Computed values

amorphous phase of In-Ga-Zn-O with 1:2:1 cation stoichiometry, Zn atom (bonded to 4 O; 3.55 Å from the defect) at interstitial H (charge +1; as a hydroxyl; nearest metals Zn at 2.4 Å, Ga at 2.4 Å, In at 2.6 Å, In at 2.6 Å and In at 2.7 Å); r2SCAN (remark: not checked against measurements; a learned potential made the glass; without the cell's charged background, about 0.2 eV higher per unit of positive charge; with the core hole its sign may differ); Zn 1s binding energy shift without final-state effects, relative to the Zn average in the defect-free film 0.42 eV; initial-state zinc 1s core-electron binding energy minus that of the same atom without the defect -0.01 eV
amorphous phase of In-Ga-Zn-O with 4:2:3 cation stoichiometry, Zn atom (bonded to 4 O; 3.64 Å from the defect) at an O vacancy with one H 3.4 Å away (charge -1; as H on metal; the missing O was bonded to 1 In, 1 Ga and 2 Zn; the metals nearest to the vacant site are In at 1.4 Å, In at 2.1 Å, In at 2.1 Å, Zn at 3.0 Å and Ga at 3.4 Å); r2SCAN (remark: not checked against measurements; a learned potential made the glass; metals trap two of the electrons, and in HSE06 such forms are almost never as stable as charge +1; without the cell's charged background, about 0.2 eV higher per unit of positive charge; with the core hole its sign may differ); Zn 1s binding energy shift without final-state effects, relative to the Zn average in the defect-free film 0.14 eV; initial-state zinc 1s core-electron binding energy minus that of the same atom without the defect -0.13 eV
amorphous phase of In-Ga-Zn-O with 2:1:3 cation stoichiometry, Zn atom (bonded to 4 O; 3.27 Å from the defect) at an O vacancy (charge 0; the missing O was bonded to 1 In, 1 Ga and 1 Zn; nearest metals Ga at 1.7 Å, Zn at 1.7 Å, In at 2.2 Å, In at 3.0 Å and Zn at 3.3 Å); r2SCAN (remark: not checked against measurements; a learned potential made the glass; with the core hole its sign may differ); Zn 1s binding energy shift without final-state effects, relative to the Zn average in the defect-free film -0.01 eV; initial-state zinc 1s core-electron binding energy minus that of the same atom without the defect -0.10 eV
low-density amorphous structure of InGaZnO4 at 5.24 grams per cubic centimetre, Zn atom (bonded to 4 O; to 5 O without the defect; 2.73 Å from the defect) at interstitial H (charge +1; as a hydroxyl; nearest metals Ga at 2.4 Å, In at 2.6 Å, Zn at 2.7 Å, Ga at 2.9 Å and Zn at 3.4 Å); r2SCAN (remark: not checked against measurements; a learned potential made the glass; without the cell's charged background, about 0.2 eV higher per unit of positive charge; with the core hole its sign may differ); Zn 1s binding energy shift without final-state effects, relative to the Zn average in the defect-free film 0.36 eV; initial-state zinc 1s core-electron binding energy minus that of the same atom without the defect 0.40 eV
amorphous Ga-Zn oxide (Ga:Zn = 1:1), Zn atom (bonded to 5 O; to 4 O without the defect; 3.98 Å from the defect) at interstitial H (charge -1; as H on metal; nearest metals Zn at 1.7 Å, Zn at 1.8 Å, Ga at 3.0 Å, Ga at 3.1 Å and Ga at 3.1 Å); r2SCAN (remark: not checked against measurements; a learned potential made the glass; usually not the lowest form at this charge; without the cell's charged background, about 0.2 eV higher per unit of positive charge; with the core hole its sign may differ); Zn 1s binding energy shift without final-state effects, relative to the Zn average in the defect-free film -0.12 eV; initial-state zinc 1s core-electron binding energy minus that of the same atom without the defect -0.05 eV
amorphous phase of In-Ga-Zn-O with 5:1:3 cation stoichiometry, Zn atom (bonded to 4 O; 3.68 Å from the defect) at an O vacancy holding one H (charge -1; as H on metal; the missing O was bonded to 2 In, 1 Ga and 1 Zn; nearest metals Ga at 1.8 Å, In at 2.1 Å, In at 2.2 Å, Zn at 2.2 Å and In at 3.5 Å); r2SCAN (remark: not checked against measurements; a learned potential made the glass; it may ionize in a larger cell; metals trap two of the electrons, and in HSE06 such forms are almost never as stable as charge +1; without the cell's charged background, about 0.2 eV higher per unit of positive charge; with the core hole its sign may differ); Zn 1s binding energy shift without final-state effects, relative to the Zn average in the defect-free film -0.12 eV; initial-state zinc 1s core-electron binding energy minus that of the same atom without the defect -0.08 eV
amorphous In-Zn mixed oxide with a molar In-to-Zn ratio of 1:1, Zn atom (bonded to 4 O; 3.32 Å from the defect) at an O vacancy (charge +2; the missing O was bonded to 4 In; nearest metals In at 2.2 Å, In at 2.3 Å, In at 2.4 Å, In at 2.8 Å and Zn at 3.2 Å); r2SCAN (remark: not checked against measurements; a learned potential made the glass; without the cell's charged background, about 0.2 eV higher per unit of positive charge; with the core hole its sign may differ); Zn 1s binding energy shift without final-state effects, relative to the Zn average in the defect-free film 0.53 eV; initial-state zinc 1s core-electron binding energy minus that of the same atom without the defect 0.20 eV
amorphous In-Zn mixed oxide with a molar In-to-Zn ratio of 1:5, Zn atom (bonded to 4 O; 3.77 Å from the defect) at an O vacancy with one H 2.2 Å away (charge -1; as H on metal; the missing O was bonded to 4 Zn; the metals nearest to the vacant site are Zn at 1.6 Å, Zn at 1.6 Å, Zn at 1.9 Å, Zn at 2.3 Å and Zn at 3.4 Å); r2SCAN (remark: not checked against measurements; a learned potential made the glass; it may ionize in a larger cell; metals trap two of the electrons, and in HSE06 such forms are almost never as stable as charge +1; without the cell's charged background, about 0.2 eV higher per unit of positive charge; with the core hole its sign may differ); Zn 1s binding energy shift without final-state effects, relative to the Zn average in the defect-free film 0.00 eV; initial-state zinc 1s core-electron binding energy minus that of the same atom without the defect -0.11 eV
amorphous In-Zn mixed oxide with a molar In-to-Zn ratio of 2:1, Zn atom (bonded to 4 O; 3.56 Å from the defect) at an O vacancy (charge 0; the missing O was bonded to 2 In and 1 Zn; nearest metals In at 1.5 Å, In at 1.9 Å, Zn at 2.1 Å, Zn at 3.6 Å and In at 3.6 Å); r2SCAN (remark: not checked against measurements; a learned potential made the glass; includes a lasting rearrangement of the glass; with the core hole its sign may differ); Zn 1s binding energy shift without final-state effects, relative to the Zn average in the defect-free film -0.06 eV; initial-state zinc 1s core-electron binding energy minus that of the same atom without the defect -0.17 eV
amorphous phase of In-Ga-Zn-O with 1:3:6 cation stoichiometry, Zn atom (bonded to 5 O; 3.73 Å from the defect) at an O vacancy holding one H (charge -1; as H on metal; the missing O was bonded to 1 In, 1 Ga and 2 Zn; nearest metals Zn at 1.5 Å, Ga at 1.7 Å, Zn at 2.0 Å, In at 2.6 Å and Ga at 3.5 Å); r2SCAN (remark: not checked against measurements; a learned potential made the glass; metals trap two of the electrons, and in HSE06 such forms are almost never as stable as charge +1; without the cell's charged background, about 0.2 eV higher per unit of positive charge; with the core hole its sign may differ); Zn 1s binding energy shift without final-state effects, relative to the Zn average in the defect-free film -0.38 eV; initial-state zinc 1s core-electron binding energy minus that of the same atom without the defect -0.30 eV
amorphous In-Ga-Zn oxide (In:Ga:Zn = 10:1:1), Zn atom (bonded to 4 O; 3.71 Å from the defect) at an O vacancy (charge 0; the missing O was bonded to 2 In and 1 Ga; nearest metals In at 1.7 Å, Ga at 1.8 Å, In at 2.6 Å, Zn at 3.7 Å and Ga at 3.8 Å); r2SCAN (remark: not checked against measurements; a learned potential made the glass; with the core hole its sign may differ); Zn 1s binding energy shift without final-state effects, relative to the Zn average in the defect-free film 0.26 eV; initial-state zinc 1s core-electron binding energy minus that of the same atom without the defect -0.08 eV
amorphous phase of In-Ga-Zn-O with 4:1:1 cation stoichiometry, Zn atom (bonded to 5 O; 3.77 Å from the defect) at an O vacancy with one H 2.6 Å away (charge -1; as H on metal; the missing O was bonded to 3 In and 1 Zn; the metals nearest to the vacant site are Ga at 1.7 Å, In at 1.7 Å, In at 2.5 Å, In at 2.9 Å and Zn at 3.2 Å); r2SCAN (remark: not checked against measurements; a learned potential made the glass; metals trap two of the electrons, and in HSE06 such forms are almost never as stable as charge +1; without the cell's charged background, about 0.2 eV higher per unit of positive charge; with the core hole its sign may differ); Zn 1s binding energy shift without final-state effects, relative to the Zn average in the defect-free film -0.28 eV; initial-state zinc 1s core-electron binding energy minus that of the same atom without the defect -0.04 eV
amorphous Ga-Zn mixed oxide with a molar Ga-to-Zn ratio of 1:2, Zn atom (bonded to 4 O; 2.90 Å from the defect) at interstitial H (charge +1; as a hydroxyl; nearest metals Zn at 2.3 Å, Zn at 2.5 Å, Ga at 2.6 Å, Zn at 2.8 Å and Zn at 2.9 Å); r2SCAN (remark: not checked against measurements; a learned potential made the glass; without the cell's charged background, about 0.2 eV higher per unit of positive charge; with the core hole its sign may differ); Zn 1s binding energy shift without final-state effects, relative to the Zn average in the defect-free film 0.37 eV; initial-state zinc 1s core-electron binding energy minus that of the same atom without the defect 0.27 eV
amorphous In-Zn mixed oxide with a molar In-to-Zn ratio of 1:3, Zn atom (with a share of the trapped electrons; neighbours O at 1.93, 2.00 and 2.20 Å; nearest metal In at 2.53 Å; 2.84 Å from the defect) at an O vacancy holding one H (charge -1; as H on metal; the missing O was bonded to 2 In and 2 Zn; nearest metals Zn at 2.1 Å, In at 2.2 Å, In at 2.3 Å, Zn at 2.8 Å and Zn at 3.0 Å); r2SCAN (remark: not checked against measurements; a learned potential made the glass; it may ionize in a larger cell; metals trap two of the electrons, and in HSE06 such forms are almost never as stable as charge +1; without the cell's charged background, about 0.2 eV higher per unit of positive charge; with the core hole its sign may differ); Zn 1s binding energy shift without final-state effects, relative to the Zn average in the defect-free film 0.78 eV; initial-state zinc 1s core-electron binding energy minus that of the same atom without the defect 0.70 eV
amorphous Ga-Zn mixed oxide with a molar Ga-to-Zn ratio of 2:1, Zn atom (bonded to 4 O; 3.93 Å from the defect) at interstitial H (charge +1; as a hydroxyl; nearest metals Ga at 2.3 Å, Zn at 2.6 Å, Zn at 2.6 Å, Ga at 3.0 Å and Zn at 3.3 Å); r2SCAN (remark: not checked against measurements; a learned potential made the glass; without the cell's charged background, about 0.2 eV higher per unit of positive charge; with the core hole its sign may differ); Zn 1s binding energy shift without final-state effects, relative to the Zn average in the defect-free film -0.17 eV; initial-state zinc 1s core-electron binding energy minus that of the same atom without the defect 0.00 eV
amorphous phase of In-Ga-Zn-O with 2:1:2 cation stoichiometry, Zn atom (neighbours O at 1.92, 2.00 and 2.02 Å; H at 1.63 Å; nearest metal In at 3.05 Å; 1.63 Å from the defect) at an O vacancy holding one H (charge +1; as H on metal; the missing O was bonded to 3 In and 1 Zn; nearest metals In at 1.8 Å, Zn at 2.0 Å, In at 2.2 Å, Ga at 3.5 Å and Zn at 3.7 Å); r2SCAN (remark: not checked against measurements; a learned potential made the glass; includes a lasting rearrangement of the glass; without the cell's charged background, about 0.2 eV higher per unit of positive charge; with the core hole its sign may differ); Zn 1s binding energy shift without final-state effects, relative to the Zn average in the defect-free film 0.56 eV; initial-state zinc 1s core-electron binding energy minus that of the same atom without the defect 0.39 eV
amorphous In-Zn oxide (In:Zn = 1:2), Zn atom (bonded to 4 O; to 5 O without the defect; 3.26 Å from the defect) at interstitial H (charge +1; as a hydroxyl; nearest metals Zn at 2.3 Å, Zn at 2.5 Å, Zn at 2.5 Å, In at 2.6 Å and Zn at 2.7 Å); r2SCAN (remark: not checked against measurements; a learned potential made the glass; without the cell's charged background, about 0.2 eV higher per unit of positive charge; with the core hole its sign may differ); Zn 1s binding energy shift without final-state effects, relative to the Zn average in the defect-free film -0.36 eV; initial-state zinc 1s core-electron binding energy minus that of the same atom without the defect -0.09 eV
amorphous Ga-Zn oxide (Ga:Zn = 1:5), Zn atom (bonded to 4 O; 3.56 Å from the defect) at an O vacancy with one H 2.4 Å away (charge -1; as H on metal; the missing O was bonded to 4 Zn; the metals nearest to the vacant site are Zn at 1.6 Å, Zn at 1.6 Å, Zn at 1.8 Å, Zn at 2.3 Å and Zn at 3.2 Å); r2SCAN (remark: not checked against measurements; a learned potential made the glass; the structure isn't a minimum in HSE06; it may ionize in a larger cell; metals trap two of the electrons, and in HSE06 such forms are almost never as stable as charge +1; without the cell's charged background, about 0.2 eV higher per unit of positive charge; with the core hole its sign may differ); Zn 1s binding energy shift without final-state effects, relative to the Zn average in the defect-free film 0.12 eV; initial-state zinc 1s core-electron binding energy minus that of the same atom without the defect -0.01 eV
amorphous In-Ga-Zn oxide (In:Ga:Zn = 5:1:6), Zn atom (neighbours O at 1.94, 2.01 and 2.10 Å; H at 1.58 Å; nearest metal Zn at 2.73 Å; 1.58 Å from the defect) at interstitial H (charge -1; as H on metal; nearest metals Zn at 1.6 Å, In at 2.6 Å, Zn at 2.7 Å, Ga at 3.1 Å and Zn at 3.1 Å); r2SCAN (remark: not checked against measurements; a learned potential made the glass; usually not the lowest form at this charge; includes a lasting rearrangement of the glass; without the cell's charged background, about 0.2 eV higher per unit of positive charge; with the core hole its sign may differ); Zn 1s binding energy shift without final-state effects, relative to the Zn average in the defect-free film 0.58 eV; initial-state zinc 1s core-electron binding energy minus that of the same atom without the defect 0.59 eV
amorphous phase of In-Ga-Zn-O with 2:3:1 cation stoichiometry, Zn atom (bonded to 4 O; 2.89 Å from the defect) at interstitial H (charge -1; as H on metal; nearest metals Zn at 1.7 Å, Ga at 2.0 Å, In at 2.2 Å, In at 2.3 Å and Zn at 2.9 Å); r2SCAN (remark: not checked against measurements; a learned potential made the glass; usually not the lowest form at this charge; without the cell's charged background, about 0.2 eV higher per unit of positive charge; with the core hole its sign may differ); Zn 1s binding energy shift without final-state effects, relative to the Zn average in the defect-free film 0.05 eV; initial-state zinc 1s core-electron binding energy minus that of the same atom without the defect 0.10 eV